Task: estimate the HSE06@PBE result for CuPt-ordered InAlP2 (R3m) (-1.5% biaxial strain in the (0001) plane).
Answer: calculated band gap 1.93 eV
In the lab, Al0.5In0.5P (alloy, F-43m) shows a smallest direct gap of 2.61 eV (film, 6e+17 carriers per cm³, p-type cladding layer in laser structure, photoreflectance).

Q: What does r²SCAN give for W2Si3Ge (Amm2) (+2.4% biaxial strain in the (001) plane)?
A: The calculated band gap is 0.00 eV.

Q: What does PBE+D3(BJ) give for α-cristobalite SiO2 (P43212)?
A: The calculated band gap is 5.58 eV.
As measured, SiO2 (phase not stated) has a band gap of 8.95 eV.

Task: estimate the GGA-PBE result for Co4GaGe3 (Pmc21) (at 1.5 GPa).
Answer: calculated band gap 0.00 eV